First-principles data

compound & space group & case & functional & remark & substitution energy [eV] \\
\hline
MgIn$_{2}$SnAs$_{4}$ & I$\bar{4}$2m & Ag-for-Mg substitution, 1 in 5 & DFT (LDA) & doubtful: it includes the strain energy of another functional's geometry & 1.88 \\
HfRhAl & Pnma & Zn-for-Al substitution, 1 in 8 & DFT-PBEsol & - & 0.66 \\
MgCr$_{4}$S$_{8}$ & R$\bar{3}$m & Fe-for-Cr substitution (site 2 of 2), 1 in 8 & DFT-PBEsol & - & 0.82 \\
hexagonal BiPO$_{4}$ & P3$_{1}$21 & Sb-for-P substitution, 1 in 6 & SevenNet-l3i5 (machine-learned potential) & - & 4.95 \\
LaTiGe$_{3}$ & P6$_{3}$/mmc & Gd-for-La substitution, 1 in 6 & SevenNet-0 (machine-learned potential) & - & 0.47 \\
Sc$_{2}$RhPd & P4/mmm & Li-for-Pd substitution, 1 in 8 & DFT-HSE06 & - & 1.89 \\
La3Sb & Pm-3m & Ga substituting for Sb, 1 in 8 & DFT-r2SCAN & - & 1.74 \\
Pt$_{3}$Cu$_{8}$ & C2/m & Fe-for-Pt substitution (next to 11 Cu and 1 Pt), 1 in 9 & MACE-MPA-0 (machine-learned potential) & - & 0.93 \\
LaRh2CoB & P2/m & Zn substituting for Co, 1 in 6 & optB88-vdW & doubtful: it includes the strain energy of another functional's geometry & -0.32 \\
NbW3S3Se5 & P3m1 & N substituting for S (site 1 of 3), 1 in 9 & optB88-vdW & doubtful: it includes the strain energy of another functional's geometry & 1.59 \\
NbMo2Se4Te2 & - & Bi substituting for Mo (next to 6 Se) in a sheet, 1 in 6 & r2SCAN+rVV10 & - & 3.26 \\
Na$_{2}$PbCdCl$_{6}$ & R3 & Ag-for-Na substitution (site 1 of 2), 1 in 8 & PET-MAD-S 1.6 (machine-learned potential) & - & 2.97 \\
TiWCo$_{4}$ & P$\bar{6}$m2 & Sc-for-Ti substitution, 1 in 6 & DFT-PBEsol & - & 0.25 \\
TaMo$_{3}$C$_{2}$N$_{2}$ & P$\bar{6}$m2 & P-for-C substitution, 1 in 8 & DFT-PBEsol & - & 0.24 \\
GeSi$_{2}$ & Pm & B-for-Si substitution (site 4 of 8), 1 in 16 & AM05 & doubtful: it includes the strain energy of another functional's geometry & 0.89 \\
ZrMoN$_{2}$ & P$\bar{6}$m2 & P-for-N substitution (next to 3 Mo and 2 Zr), 1 in 16 & DFT (LDA) & doubtful: it includes the strain energy of another functional's geometry & 2.26 \\
TaNbRu$_{5}$Co & P4/mmm & Ni-for-Co substitution, 1 in 4 & DFT-HSE06 & - & -0.98 \\
CdSiP$_{2}$ & I$\bar{4}$2d & Ge-for-Si substitution, 1 in 8 & vdW-DF3-opt2 & doubtful: it includes the strain energy of another functional's geometry & 0.49 \\
Cs$_{4}$HClBr$_{2}$ & P2/m & Te-for-Br substitution (site 2 of 2), 1 in 8 & DFT-r2SCAN & - & 3.07 \\
TiPd$_{2}$ & I4/mmm & Hf-for-Ti substitution, 1 in 9 & DFT-r2SCAN & - & -0.46 \\
VMnCoSi & F$\bar{4}$3m & Ti-for-vanadium substitution, 1 in 8 & BEEF-vdW & doubtful: it includes the strain energy of another functional's geometry & -0.62 \\
ScPdNi$_{4}$ & F$\bar{4}$3m & Zr-for-Sc substitution, 1 in 4 & DFT (LDA) & doubtful: it includes the strain energy of another functional's geometry & -0.35 \\
Y$_{2}$AgNi$_{3}$Ge$_{4}$ & C222 & Hf-for-Y substitution, 1 in 6 & DFT-HSE06 & - & 1.46 \\
LaTiPO & P4/nmm & Zr-for-La substitution, 1 in 8 & DFT-HSE06 & doubtful: it includes the strain energy of another functional's geometry & 1.17 \\